Computed values

Task: estimate the r²SCAN+rVV10 result for an atomically thin sheet of gamma-InSe (2L).
Answer: ionization energy 5.92 eV